Simulation summary

At the r2SCAN meta-GGA level, Ca₂PdSnO₆ (P2₁/c, no. 14) shows a Vzz at the Ca nucleus of -2.63 ×10²¹ V/m², an EFG asymmetry parameter η at the Ca site of 0.26, an absolute value of the nuclear quadrupole coupling constant of calcium of 2.59 MHz, a highest zero-field quadrupole resonance frequency of the Ca nuclei of 0.552 MHz, a Vzz at the Sn nucleus of -2.13 ×10²¹ V/m² and an EFG asymmetry parameter η at the Sn site of 0.31. At the r2SCAN+rVV10 level, CsTlCl₂ (R3̄m, no. 166) shows an energy separation ΔE to the next valence band of 0.94 eV. According to r2SCAN+U+rVV10, TlBaMnBr₅ (C2/c, no. 15) has a VBM-referenced center of mass of the occupied Mn 3d partial DOS of -2.81 eV, a Br 4p PDOS per atom integrated over occupied states of 5.6 and a VBM-referenced center of mass of the occupied Br 4p partial DOS of -1.28 eV. At the r2SCAN shifted to the HSE06 gap + SOC level, Rb₂Hg₃Te₂ (C2/m, no. 12) shows a static refractive index n(0) of 3.39, an ε_inf of 11.5, an optical constant n at 589 nm of 3.43, a birefringence Δn at long wavelengths of 0.403, a birefringence Δn at 589 nm of 0.925 and a direct optical absorption onset E_onset at 1 μm⁻¹ of 0.64 eV. According to r2SCAN meta-GGA, YNbSi (I4/mmm, no. 139) has an electronic DOS at the Fermi energy of 0.63 per eV per atom. At the r2SCAN meta-GGA level, K₂Cu₃(SeO₃)₄ (P1̄, no. 2) shows an elastic constant C45 of 0.4 GPa, an elastic constant C46 of -0.9 GPa and an elastic constant C56 of -3.0 GPa. According to r2SCAN meta-GGA, Fe₃Al (P2/m, no. 10) has an average Bader volume of Fe of 13.2 Å3 and an average Bader volume of Al of 9.3 Å3. According to r2SCAN meta-GGA, LaPdZn₂Si (Imm2, no. 44) has an electronic DOS at the Fermi energy of 0.44 per eV per atom.